{"formula": "InAlP2 (P-4m2) with Mg on 12.5% of the Al sites (1.4×10²¹ cm⁻³)", "case": "ordered alloy, periodic array of neutral dopants, at the undoped r2SCAN lattice, no spin-orbit coupling", "xc": "TASK on r²SCAN geometries", "remark": "not checked against measurements", "Fermi level depth below the valence band maximum (undoped host, rigid-band approximation, same hole concentration) [eV]": 0.307, "D(EF) for rigid bands of the pure host at matched hole density [per eV per cm³]": 9e+21}
{"formula": "SiGe (F-43m) with V on 1.56% of the Si sites (3.7×10²⁰ cm⁻³)", "case": "ordered alloy, periodic array of neutral dopants, at the undoped r2SCAN lattice, no spin-orbit coupling", "xc": "TASK on r²SCAN geometries", "remark": "not checked against measurements", "Fermi level depth below the valence band maximum (undoped host, rigid-band approximation, same hole concentration) [eV]": 0.213, "D(EF) for rigid bands of the pure host at matched hole density [per eV per cm³]": 2.7e+21}
{"formula": "InSb (space group F-43m) doped with 9.0×10²⁰ cm⁻³ C occupying 6.25% of the Sb sublattice", "case": "ordered neutral dopants, r2SCAN+rVV10 lattice parameters of the pristine host, spin-orbit coupling neglected", "xc": "LAK on r²SCAN geometries", "remark": "not checked against measurements; the doped cell's gap is inverted", "penetration of the Fermi level into the valence band [eV]": 0.263, "EC − EF [eV]": 0.244}
{"formula": "InSb (space group F-43m) doped with 4.5×10²⁰ cm⁻³ Hg occupying 3.12% of the In sublattice", "case": "ordered neutral dopants, r2SCAN+rVV10 lattice parameters of the pristine host, spin-orbit coupling neglected", "xc": "LAK on r²SCAN geometries", "remark": "not checked against measurements", "Fermi level depth below the valence band maximum (undoped host, rigid-band approximation, same hole concentration) [eV]": 0.198, "D(EF) for rigid bands of the pure host at matched hole density [per eV per cm³]": 3.6e+21}
{"formula": "GaP (space group F-43m) doped with 7.7×10²⁰ cm⁻³ Ge occupying 3.12% of the P sublattice", "case": "periodic neutral impurities, r2SCAN lattice of the undoped host, spin-orbit coupling neglected", "xc": "HSE06 on r²SCAN geometries", "remark": "not checked against measurements", "EV − EF (undoped host with the same number of holes in jellium) [eV]": 0.223}
{"formula": "Si3Ge (P-4m2) with Tl on 3.12% of the Ge sites (3.8×10²⁰ cm⁻³)", "case": "ordered alloy, periodic array of neutral dopants, at the undoped r2SCAN lattice, no spin-orbit coupling", "xc": "HSE06 on r²SCAN geometries", "remark": "not checked against measurements", "penetration of the Fermi level into the valence band [eV]": 0.179, "EC − EF [eV]": 0.904}
{"formula": "hexagonal 2H-WSe₂ (P63/mmc) with Se sites 2.08% occupied by Sb (6.7×10²⁰ dopants/cm³)", "case": "layered bulk, neutral dopants in a periodic supercell, undoped r2SCAN+rVV10 lattice parameters, without SOC", "xc": "LAK on r²SCAN+rVV10 geometries", "remark": "not checked against measurements", "Fermi level depth below the valence band maximum (undoped host, rigid-band approximation, same hole concentration) [eV]": 0.300, "D(EF) for rigid bands of the pure host at matched hole density [per eV per cm³]": 5.2e+21}
{"formula": "GaP (F-43m) with Mg on 1.56% of the Ga sites (3.9×10²⁰ cm⁻³)", "case": "periodic array of neutral dopants, at the undoped r2SCAN lattice, no spin-orbit coupling", "xc": "LAK on r²SCAN geometries", "remark": "not checked against measurements", "penetration of the Fermi level into the valence band [eV]": 0.124, "EC − EF [eV]": 2.358}